Within LDA, vacancy-compensated Mn-doped Pca2₁ Hf0.5Zr0.5O2, Mn on 3.12% of cation sites and vacancies on 1.56% of O sites (zero external stress, random alloy modelled by one Zr16Hf15MnO63 SQS) (remark: not checked against measurements) is found to have an orientationally averaged ε∞ of 5.37.
Within r2SCAN, the Σ21 (4-21)[11-2] symmetric tilt grain boundary in fluorite CoSi2 (remark: not checked against measurements; may depend on the cell's size) is found to have a GB energy of 1.268 J m⁻² and an area-normalized excess volume of 0.23 Å.
The reaction SiH2Cl2(g) → SiHCl2* + H* (dissociative adsorption) at the two atoms of one dimer (bare Si and bare Si) on clean Si(001)-(2×1) with a single subsurface Ge dopant atom just under the site (A = 2.36 nm² per surface cell) was studied in transition-state theory on HSE06-D3(BJ)//r2SCAN+rVV10 (remark: r2SCAN+rVV10 missed its lab check on barriers), where its base-10 logarithm of the per-site rate (s⁻¹, per free site) of barrier crossing from the gas at 1 Torr and 400 °C equals 3.7, its base-10 logarithm of the per-site rate (s⁻¹, per free site) of barrier crossing from the gas at 1 Torr and 600 °C equals 3.2, its base-10 logarithm of the per-site rate (s⁻¹, per free site) of barrier crossing from the gas at 1 Torr and 800 °C equals 2.9, its base-10 logarithm of the per-site rate (s⁻¹, per free site) of barrier crossing from the gas at 1 Torr and 1000 °C equals 2.7, its log₁₀ of the first-order rate constant for reaction from the adsorbed state, in s⁻¹, at 400 °C equals 10.2 and its log₁₀ of the first-order rate constant for reaction from the adsorbed state, in s⁻¹, at 600 °C equals 10.5.
Si-site W in cubic CoSi (No. 198) was studied in RPBE + defect scattering theory (remark: not checked against measurements; only the initial slope, as a whole at.% may add far less; may not be converged with the cell's size), where its residual resistivity increase per at.% of defects, dilute limit equals 166 μΩ cm per at.%.
the elementary step N2H4(ad) → NH2NH(ad) + H(ad) on acac-modified Rh(111) (ligand density 1.9 nm⁻²) (1.57 nm² cell, acac: acetylacetonate) was studied in r2SCAN+rVV10//rev-vdW-DF2 (remark: the same calculation in rev-vdW-DF2 missed its lab check on clean surfaces' barriers; the barrier may be too high, as the path starts above the reactants' lowest state; the slab's lower magnetic state isn't used), where its forward barrier Ea,fwd, referenced to the adsorbed reactant equals 1.42 eV and its activation barrier for the back reaction starting from separately adsorbed products equals 1.29 eV.
Within r2SCAN+rVV10, the reaction Ru(chd)(CO)2* + H2 → Ru(chd)(CO)2(H2) (which leaves the surface) on methylated amorphous SiO2 (a model of SiOCH), with 2.8 Si-CH3 and 1.4 OH per nm², carrying the product of Ru(chd)(CO)3 → Ru(chd)(CO)2* + CO (A = 1.45 nm² per cell) (remark: not checked against measurements; one patch of a glass that a learned potential made; the slab may have a lower form) is found to have an Ea from the adsorbed state of 0.35 eV, a saddle-point energy relative to the isolated reactants of 0.27 eV, a final-state energy with products adsorbed, relative to reactants at infinite separation of -0.37 eV, a net reaction energy with reactants and products at infinite separation of 0.20 eV and an energy of desorption of the volatile product of 0.57 eV.
Within r2SCAN+rVV10, wurtzite GaN with Sc on 25% of the cation sites ((0001) film at +2% biaxial strain, one quasi-random Ga36Sc12N48 cell, uniform polarization reversal through the layered hexagonal structure) is found to have a cell volume per cation at the saddle point of 22.73 Å3, a transition-state c/a ratio of 1.419 and a calculated VBM–CBM gap (at the transition state) of 2.21 eV.
polar o-HfO2 co-doped on the cation sublattice with Sc (6.25%) and W (3.12%) (stress-free, one Hf29Sc2WO64 SQS, monodomain, 1 = long axis, 3 = polarization direction with fluorite as the nonpolar reference) was studied in r2SCAN (remark: not checked against measurements), where its piezoelectric coefficient e33 equals -1.37 C/m2, its piezoelectric coefficient e31 equals -2.18 C/m2, its piezoelectric coefficient e32 equals -1.57 C/m2, its piezoelectric coefficient e15 equals -0.35 C/m2 and its piezoelectric coefficient e24 equals 0.62 C/m2.